Within r2SCAN, LuPtC₂ (Amm2) is found to have an energy of formation of -0.27 eV/atom.

Within r2SCAN, Ba₂AlSi₃ (R32) is found to have a density of 4.01 g/cm³, an energy above competing phases of 68 meV/atom, a cohesive energy of 4.01 eV/atom and a states at Fermi level of 0.29 per eV per atom.